Simulation summary

| Formula | Case | Theory | Remark | Result |
|---|---|---|---|---|
| freestanding (001)-oriented film of GeO2 in the α-PbO2 structure (Pbcn, 8 cation layers thick) | indices defined for lattice constants 4.3, 5.3, 4.8 Å, nothing adsorbed | r2SCAN+rVV10 | this method missed its lab check | Δd_1,2/d_bulk (cation layers counted from the surface, average of both surfaces) 1.9 %; Δd_2,3/d_bulk (cation layers counted from the surface, average of both surfaces) 0.6 %; Δd_3,4/d_bulk (cation layers counted from the surface, average of both surfaces) -0.2 %; Δd_4,5/d_bulk (cation layers counted from the surface, average of both surfaces) 0.1 % |
| 12-cation-layer α-Al2O3(10-10) slab (corundum, R-3c) in vacuum | orientation referred to a 4.8 Å × 4.8 Å × 13.0 Å cell, in-plane strain εxx = εyy = +2%, uncovered faces | r2SCAN+rVV10 | this method missed its lab check | Δd_1,2/d_bulk (cation layers counted from the surface, average of both surfaces) -31.8 %; Δd_2,3/d_bulk (cation layers counted from the surface, average of both surfaces) 16.4 %; Δd_3,4/d_bulk (cation layers counted from the surface, average of both surfaces) -5.8 %; Δd_4,5/d_bulk (cation layers counted from the surface, average of both surfaces) 2.4 %; Δd_5,6/d_bulk (cation layers counted from the surface, average of both surfaces) -1.4 %; Δd_6,7/d_bulk (cation layers counted from the surface, average of both surfaces) 1.0 % |